rhombohedral tetraboron carbide, (10$\bar{1}$1) slab
functional: r2SCAN meta-GGA
remark: may be polar
γ$_{surf}$: 3.10 J/m²

Li$_8$Mn$_3$Ge$_4$O$_{15}$ in #8
functional: r2SCAN+U
E(trial's own order) − E(lowest order found, collinear or not): 19.6 meV per magnetic atom
stabilisation energy of non-collinear magnetic order at fixed crystal structure: 19.7 meV per magnetic atom
noncollinear stabilization energy relative to the most stable collinear configuration: 16.1 meV per magnetic atom
energy gain of the most stable spin configuration, collinear or otherwise, over ferromagnetic alignment: 192 meV per magnetic atom

zirconium oxide (Zr$_3$O) in #182, (11$\bar{2}$1) slab
functional: r2SCAN meta-GGA
γ$_{surf}$: 1.77 J/m²

titanium nitride (Ti$_3$N) in #163
functional: r2SCAN meta-GGA
relative excess of the density of states just below the Fermi level over that just above: 31 %
density of states on the low-DOS side of the Fermi energy: 0.58 per eV per atom